First-principles data

formula  case  functional  remark  result
amorphous phase of In-Ga-Zn-O with 2:2:1 cation stoichiometry  O atom (bonded to 3 In and 1 Ga at 1.89 to 2.46 Å), no defects, quench #4  LAK on r²SCAN geometries  such values missed their lab check; a learned potential made the glass  quadrupole coupling C_Q of ¹⁷O 3.02 MHz
amorphous InGaZnO4  O atom (bonded to 4 In; 3.88 Å from the defect) at interstitial H (charge -1; as a hydroxyl; nearest metals Ga at 2.5 Å, In at 2.6 Å, Zn at 2.8 Å, Zn at 2.9 Å and In at 3.1 Å)  HSE06 on r²SCAN geometries  such values missed their lab check; a learned potential made the glass; it may ionize in a larger cell; metals trap two of the electrons, and in HSE06 such forms are almost never as stable as charge +1  quadrupole coupling C_Q of ¹⁷O 2.50 MHz
a-InGaO (In:Ga = 3:1)  O atom (neighbours In at 2.12 Å (which has 5 O), In at 2.13 Å (5 O), In at 2.21 Å (5 O), In at 2.44 Å (6 O); 1.59 Å from the defect) at an O vacancy (charge +2; the missing O was bonded to 3 In; nearest metals In at 2.3 Å, In at 2.4 Å, In at 2.5 Å, In at 2.8 Å and Ga at 3.7 Å)  LAK on r²SCAN geometries  such values missed their lab check; a learned potential made the glass  quadrupole coupling C_Q of ¹⁷O -2.58 MHz; field-gradient asymmetry η 0.11
amorphous phase of In-Ga-Zn-O with 1:3:2 cation stoichiometry  O atom (bonded to 2 Ga and 1 Zn at 1.83 to 1.93 Å), no defects, quench #2  LAK on r²SCAN geometries  such values missed their lab check; a learned potential made the glass  quadrupole coupling C_Q of ¹⁷O 4.71 MHz
amorphous phase of In-Ga-Zn-O with 3:1:2 cation stoichiometry  O atom (bonded to 2 In and 1 Zn; 3.77 Å from the defect) at an O vacancy (charge +2; the missing O was bonded to 1 In, 1 Ga and 2 Zn; nearest metals Zn at 2.0 Å, Zn at 2.3 Å, In at 2.6 Å, Ga at 2.6 Å and In at 3.3 Å)  LAK on r²SCAN geometries  such values missed their lab check; a learned potential made the glass  quadrupole coupling C_Q of ¹⁷O 5.11 MHz
amorphous phase of In-Ga-Zn-O with 5:1:3 cation stoichiometry  O atom (bonded to 3 In and 1 Zn; 3.83 Å from the defect) at interstitial H (charge -1; as H on metal; nearest metals Zn at 1.7 Å, In at 1.8 Å, Zn at 2.6 Å, Zn at 3.1 Å and Ga at 3.2 Å)  HSE06 on r²SCAN geometries  such values missed their lab check; a learned potential made the glass; usually not the lowest form at this charge  quadrupole coupling C_Q of ¹⁷O -2.46 MHz
amorphous phase of In-Ga-Zn-O with 4:1:1 cation stoichiometry  O atom (bonded to 2 In and 1 Ga; 3.83 Å from the defect) at interstitial H (charge -1; as H on metal; nearest metals In at 1.9 Å, In at 2.0 Å, Ga at 2.8 Å, In at 3.0 Å and In at 3.1 Å)  HSE06 on r²SCAN geometries  such values missed their lab check; a learned potential made the glass; usually not the lowest form at this charge  quadrupole coupling C_Q of ¹⁷O 5.61 MHz
a-InZnO (In:Zn = 1:1)  O atom (bonded to 3 In and 1 Zn; 3.40 Å from the defect) at interstitial H (charge -1; as a hydroxyl; nearest metals In at 2.6 Å, In at 2.6 Å, Zn at 2.7 Å, In at 2.7 Å and In at 2.9 Å)  LAK on r²SCAN geometries  such values missed their lab check; a learned potential made the glass; it may ionize in a larger cell; metals trap two of the electrons, and in HSE06 such forms are almost never as stable as charge +1  quadrupole coupling C_Q of ¹⁷O -1.61 MHz
amorphous In-Ga oxide (In:Ga = 2:1)  O atom (bonded to 2 In and 1 Ga at 1.83 to 2.13 Å), defect-free, quenched sample 1  HSE06 on r²SCAN geometries  such values missed their lab check; a learned potential made the glass  quadrupole coupling C_Q of ¹⁷O 5.48 MHz
amorphous phase of In-Ga-Zn-O with 3:1:1 cation stoichiometry  O atom (bonded to 4 In; 3.95 Å from the defect) at interstitial H (charge +1; as a hydroxyl; nearest metals Zn at 2.4 Å, In at 2.6 Å, Ga at 2.7 Å, In at 3.1 Å and In at 3.1 Å)  LAK on r²SCAN geometries  such values missed their lab check; a learned potential made the glass  quadrupole coupling C_Q of ¹⁷O -1.71 MHz
amorphous phase of In-Ga-Zn-O with 3:2:1 cation stoichiometry  O atom (bonded to 1 In, 2 Ga and 1 Zn; 3.70 Å from the defect) at an O vacancy holding one H (charge -1; as H on metal; the missing O was bonded to 2 In and 1 Zn; nearest metals In at 2.0 Å, Zn at 2.3 Å, In at 2.5 Å, Ga at 2.8 Å and Ga at 3.4 Å)  DFT-r2SCAN  such values missed their lab check; a learned potential made the glass; it may ionize in a larger cell; metals trap two of the electrons, and in HSE06 such forms are almost never as stable as charge +1  quadrupole coupling C_Q of ¹⁷O 3.34 MHz; field-gradient asymmetry η 0.69
amorphous phase of In-Ga-Zn-O with 10:1:1 cation stoichiometry  O atom (bonded to 3 In and 1 Zn at 2.08 to 2.34 Å), no defects, quench #3  HSE06 on r²SCAN geometries  such values missed their lab check; a learned potential made the glass  quadrupole coupling C_Q of ¹⁷O 3.05 MHz
a-InZnO (In:Zn = 1:5)  O atom (bonded to 1 In and 3 Zn; 3.53 Å from the defect) at an O vacancy holding one H (charge +1; as H on metal; the missing O was bonded to 4 Zn; nearest metals Zn at 1.8 Å, Zn at 1.8 Å, Zn at 2.4 Å, Zn at 2.9 Å and Zn at 3.1 Å)  HSE06 on r²SCAN geometries  such values missed their lab check; a learned potential made the glass  quadrupole coupling C_Q of ¹⁷O 2.00 MHz
amorphous phase of In-Ga-Zn-O with 4:2:3 cation stoichiometry  O atom (bonded to 3 In and 1 Zn; 3.75 Å from the defect) at interstitial H (charge -1; as H on metal; nearest metals In at 1.8 Å, Zn at 1.8 Å, Ga at 2.8 Å, In at 2.9 Å and Zn at 3.0 Å)  DFT-r2SCAN  such values missed their lab check; a learned potential made the glass; usually not the lowest form at this charge  quadrupole coupling C_Q of ¹⁷O -2.67 MHz; field-gradient asymmetry η 0.05
a-InGaO (In:Ga = 1:1)  O atom (bonded to 4 In and 1 Ga; 3.11 Å from the defect) at an O vacancy holding one H (charge -1; as H on metal; the missing O was bonded to 4 In; nearest metals In at 2.1 Å, In at 2.3 Å, In at 2.3 Å, In at 2.6 Å and Ga at 3.1 Å)  LAK on r²SCAN geometries  such values missed their lab check; a learned potential made the glass; it may ionize in a larger cell; metals trap two of the electrons, and in HSE06 such forms are almost never as stable as charge +1; the sign means little, as η is near 1  quadrupole coupling C_Q of ¹⁷O 1.64 MHz
amorphous phase of In-Ga-Zn-O with 2:1:1 cation stoichiometry  O atom (bonded to 2 In and 2 Zn; to 2 In and 1 Zn without the defect; 3.42 Å from the defect) at interstitial H (charge +1; as a hydroxyl; nearest metals Zn at 2.3 Å, Ga at 2.4 Å, Zn at 2.9 Å, Zn at 3.0 Å and In at 3.0 Å)  DFT-r2SCAN  such values missed their lab check; a learned potential made the glass; the structure isn't a minimum in HSE06  quadrupole coupling C_Q of ¹⁷O -1.72 MHz; field-gradient asymmetry η 0.72
a-GaZnO (Ga:Zn = 1:1)  O atom (bonded to 2 Ga and 1 Zn; 3.38 Å from the defect) at interstitial H (charge -1; as H on metal; nearest metals Zn at 1.7 Å, Zn at 1.9 Å, Ga at 2.4 Å, Ga at 3.2 Å and Zn at 3.3 Å)  HSE06 on r²SCAN geometries  such values missed their lab check; a learned potential made the glass; usually not the lowest form at this charge  quadrupole coupling C_Q of ¹⁷O 5.00 MHz
amorphous phase of In-Ga-Zn-O with 1:3:6 cation stoichiometry  O atom (bonded to 1 Ga and 2 Zn at 1.79 to 2.04 Å), no defects, quench #3  r²SCAN with semicore states  such values missed their lab check; a learned potential made the glass  quadrupole coupling C_Q of ¹⁷O 4.55 MHz
amorphous In-Zn oxide (In:Zn = 5:1)  O atom (bonded to 3 In and 1 Zn; 3.67 Å from the defect) at interstitial H (charge +1; as a hydroxyl; nearest metals In at 2.6 Å, In at 2.7 Å, In at 2.9 Å, In at 3.0 Å and In at 3.2 Å)  HSE06 on r²SCAN geometries  such values missed their lab check; a learned potential made the glass  quadrupole coupling C_Q of ¹⁷O -2.22 MHz
amorphous In-Ga-Zn oxide (In:Ga:Zn = 5:1:6)  O atom (bonded to 1 In and 3 Zn; 3.88 Å from the defect) at an O vacancy (charge +2; the missing O was bonded to 2 In and 2 Zn; nearest metals In at 2.2 Å, Zn at 2.2 Å, Zn at 2.2 Å, In at 2.3 Å and Zn at 3.6 Å)  DFT-r2SCAN  such values missed their lab check; a learned potential made the glass; includes a lasting rearrangement of the glass  quadrupole coupling C_Q of ¹⁷O 1.50 MHz; field-gradient asymmetry η 0.69
amorphous phase of In-Ga-Zn-O with 2:1:3 cation stoichiometry  O atom (bonded to 3 In and 1 Zn at 2.09 to 2.39 Å), no defects, quench #2  LAK on r²SCAN geometries  such values missed their lab check; a learned potential made the glass  quadrupole coupling C_Q of ¹⁷O -3.30 MHz
amorphous Ga2O3  O atom (bonded to 3 Ga; 3.78 Å from the defect) at an O vacancy holding one H (charge -1; as H on metal; the missing O was bonded to 3 Ga; nearest metals Ga at 1.3 Å, Ga at 1.6 Å, Ga at 2.6 Å, Ga at 3.5 Å and Ga at 3.5 Å)  LAK on r²SCAN geometries  such values missed their lab check; a learned potential made the glass; metals trap two of the electrons, and in HSE06 such forms are almost never as stable as charge +1  quadrupole coupling C_Q of ¹⁷O 4.62 MHz
amorphous phase of In-Ga-Zn-O with 1:1:2 cation stoichiometry  O atom (bonded to 2 In and 1 Ga; 3.26 Å from the defect) at an O vacancy holding two H (charge +2; as one H on metal and a hydroxyl; the missing O was bonded to 1 In, 1 Ga and 2 Zn; nearest metals In at 2.0 Å, Zn at 2.2 Å, Zn at 2.4 Å, Ga at 2.6 Å and Zn at 3.5 Å)  HSE06 on r²SCAN geometries  such values missed their lab check; a learned potential made the glass; includes a lasting rearrangement of the glass; the sign means little, as η is near 1  quadrupole coupling C_Q of ¹⁷O 3.77 MHz
a-GaZnO (Ga:Zn = 1:2)  O atom (bonded to 4 Zn; 3.13 Å from the defect) at an O vacancy holding one H (charge +1; as H on metal; the missing O was bonded to 2 Ga and 1 Zn; nearest metals Ga at 1.8 Å, Zn at 1.9 Å, Zn at 2.5 Å, Ga at 3.2 Å and Zn at 3.6 Å)  DFT-r2SCAN  such values missed their lab check; a learned potential made the glass; includes a lasting rearrangement of the glass  quadrupole coupling C_Q of ¹⁷O 4.09 MHz; field-gradient asymmetry η 0.68